{"formula": "amorphous In-Zn oxide (In:Zn = 1:1)", "case": "Zn atom (neighbours O at 1.92, 1.96 and 2.00 Å; H at 1.69 Å; nearest metal Zn at 3.01 Å; 1.69 Å from the defect) at interstitial H (charge -1; as H on metal; nearest metals Zn at 1.7 Å, Zn at 1.8 Å, In at 2.2 Å, Zn at 3.3 Å and Zn at 3.3 Å)", "xc": "r²SCAN", "remark": "such values missed their lab check; a learned potential made the glass; usually not the lowest form at this charge; includes a lasting rearrangement of the glass", "C_Q (e²qQ/h) of ⁶⁷Zn [MHz]": 8.6, "asymmetry parameter of the nuclear quadrupole interaction": 0.85}
{"formula": "a-InGaZnO (In:Ga:Zn = 2:1:2)", "case": "O atom (bonded to 2 In and 2 Zn at 1.90 to 2.29 Å), defect-free, quenched sample 1", "xc": "r²SCAN", "remark": "such values missed their lab check; a learned potential made the glass", "¹⁷O quadrupolar coupling constant C_Q [MHz]": 2.06, "asymmetry parameter of the nuclear quadrupole interaction": 0.81}
{"formula": "2-atom Mo cluster on the Mo(110) surface", "case": "lowest form found, unreacted with the surface", "xc": "r2SCAN+rVV10", "remark": "this method missed its lab check", "average adatom–adatom binding energy per atom of the cluster, isolated-adatom reference (positive = attractive) [eV]": 0.19, "binding energy of one atom to the rest of the adsorbed cluster, relative to an isolated adatom (positive if bound) [eV]": 0.38, "formation energy per atom with respect to bulk metal [eV]": 0.94, "per-atom atomisation energy of the adsorbed cluster into gas-phase atoms, leaving the clean slab [eV]": 5.04}
{"formula": "a-SiO2 slab with 4.1 surface OH per nm²", "case": "tricarbonyl(trimethylenemethane)ruthenium adsorbed on a full inhibitor layer of trimethoxy(propyl)silane (bound by Si(nPr)(OMe)3 + H* → SiC5H13O2* + CH4O; 2.8 per nm²), less one molecule per cell,, 1.45 nm² cell", "xc": "transition-state theory on rev-vdW-DF2//r2SCAN+rVV10", "remark": "not checked against measurements; one patch of a glass that a learned potential made; the slab has a lower form; with estimated vibrations", "activation energy for molecular desorption from the Arrhenius equation at 250 °C [eV]": 0.66, "decadic logarithm of the molecular desorption rate constant in s⁻¹ at 150 °C": 9.7, "decadic logarithm of the molecular desorption rate constant in s⁻¹ at 250 °C": 11.2, "decadic logarithm of the molecular desorption rate constant in s⁻¹ at 350 °C": 12.2}
{"formula": "hydroxylated monoclinic ZrO2(-111), with 4.5 bridging OH per nm²", "case": "full inhibitor layer of bis(dimethylamino)dimethylsilane (bound by SiMe2(NMe2)2 + H* → SiC4H12N* + C2H7N), 1.33 nm² cell, 2.3 molecules per nm²", "xc": "HSE06-D3(BJ)//r2SCAN+rVV10", "remark": "r2SCAN+rVV10 missed its lab check on layers' densities and losses", "average energy change of the reaction per molecule [eV]": -1.82, "energy change on re-adsorption of the most loosely bound inhibitor molecule [eV]": -1.66}
{"formula": "polar orthorhombic (Pca21) ZrO2 with Ti on 6.25% of the cation sites", "case": "(001) film at -3% biaxial strain, one quasi-random Zr30Ti2O64 cell", "xc": "r²SCAN", "remark": "not checked against measurements", "lattice parameter a [Å]": 5.129, "lattice constant b [Å]": 4.901, "cell parameter c [Å]": 5.178}
{"formula": "excess Co atom in non-crystalline Si2N2O", "case": "mean over cells' lowest sites", "xc": "PBEsol on r2SCAN geometries", "remark": "not checked against measurements; a learned potential made the glass; the guest binds to a flaw of the glass in some cells", "(+/2+) level relative to the valence band maximum [eV]": 0.06}
{"formula": "polar o-phase (Pca21) Hf0.5Zr0.5O2 (011) film with 8 layers of metal ions and vacuum on both sides", "case": "polar axis c, Hf and Zr in alternate planes, with 3 NH3 taken up on each face per 37 Å² cell", "xc": "r2SCAN+rVV10", "remark": "not checked against measurements; includes the effect of the field from its faces' net charge", "slab energy in excess of the bulk crystal and free NH3 at 0 K, divided by the total area of both surfaces [J/m2]": 0.568, "total energy referenced to the bulk monoclinic (P21/c) crystal and isolated NH3 molecules at T = 0 K [meV per cation]": 204.8}
{"formula": "the gas-phase reaction Zr(MeCp)Me3 → Zr(MeCp)Me2 + Me", "xc": "PBE0-D3(BJ)", "Zr-C bond distance to the departing ligand in the reactant complex [Å]": 2.237, "total Wiberg-Mayer bond index to the leaving ligand": 0.84, "relaxed force constant of the bond that breaks [N/m]": 169, "q_Bader(LG), reactant (LG = leaving group) [e]": -0.57, "vertical bond dissociation energy, electronic energy only [kJ mol⁻¹]": 355}
{"formula": "monoclinic hafnium(IV) oxide", "case": "Na_Hf, net spin 1 μB at charge -2 and 0 μB at charge -3", "xc": "HSE", "remark": "one charge is never the lowest (negative U); such barriers missed their lab check, and real ones can be far lower", "classical barrier to electron trapping by the defect in charge state -2, from configuration-coordinate curves [eV]": 0.95}
{"formula": "gaseous Hf(vinyl)(OMe)3", "case": "name: trimethoxo(vinyl)hafnium", "xc": "binary-encounter-Bethe (BEB) theory on Hartree-Fock orbitals with an ωB97M-V threshold", "remark": "not checked against measurements; Hartree-Fock's electronic state may differ from DFT's", "total ionization cross section at an incident electron energy of 10 eV [Å²]": 0.121, "total ionization cross section at an incident electron energy of 12 eV [Å²]": 0.679, "total ionization cross section at an incident electron energy of 15 eV [Å²]": 2.64, "total ionization cross section at an incident electron energy of 20 eV [Å²]": 6.78, "total ionization cross section at an incident electron energy of 30 eV [Å²]": 13.6, "total ionization cross section at an incident electron energy of 50 eV [Å²]": 19.6}
{"formula": "CH3I(ads) → CH3(ads) + I(ads) on NiSi(111) with mixed Ni/Si termination", "xc": "rev-vdW-DF2", "breaking C-I bond distance at the TS [Å]": 2.66, "imaginary frequency of the transition state (magnitude, rigid slab) [cm^-1]": 363, "net atomic Bader charges summed over the adsorbate in the transition state [e]": -0.18, "ΔZPE‡ (forward) [eV]": -0.05}
{"formula": "wurtzite AlN", "sg": "P63mc", "case": "Ru on Al's site, charge +1, no free-carrier scattering, 1e20 defects/cm³, averaged over directions", "xc": "PBEsol (partly with r2SCAN force constants) + T-matrix and Boltzmann transport", "remark": "the same calculation in r2SCAN missed its lab check on dopants that give free carriers; from a small supercell, whose images affect the defect strongly", "lattice thermal conductivity at 300 K with defect scattering from the mass difference only [W/m·K]": 140}
{"formula": "Al2O3 with an amorphous structure", "case": "reaction Al-O + CH3OH → Al-OCH3 + H-O of one molecule with one Al-O bond, at one 1.81 Å bond picked as typical, with the attacked Al bonded to 4 O, and the leaving O to 4 Al at angles of 105°, 106° and 109° to the bond", "xc": "PBE0-D3(BJ) on r2SCAN+rVV10 geometries", "remark": "barely checked against measurements; a learned potential made the glass; other bonds change too; probably about 0.2 eV too low, to judge by coupled cluster on molecules; the search is unsure in glasses with a metal; includes the molecule's move from another atom, where it may react more easily; a higher saddle may lie on the way", "reaction barrier measured from the molecule's most stable state beside the bond [eV]": 1.52}
{"formula": "gaseous Cu(OEt)", "case": "name: ethoxocopper", "xc": "ωB97M-V without VV10//ωB97X-D3(BJ)", "dipole moment [D]": 3.80}
{"formula": "gas-phase ion-pair formation e⁻ + GaH2(OtBu) → GaH2⁻ + OtBu⁺ (rearranged) + e⁻", "xc": "CCSD(T)//ωB97X-D3(BJ)", "remark": "not checked against measurements", "thermochemical onset at 0 K [eV]": 8.96}